Simulation summary

BaSrAu3Pb4As in Pmm2; HSE06 hybrid DFT; formation energy: -0.4 eV per atom
Ni$_{3}$Co$_{3}$Ru in No. 160; r2SCAN meta-GGA; magnetic moment: 1.2 μB per atom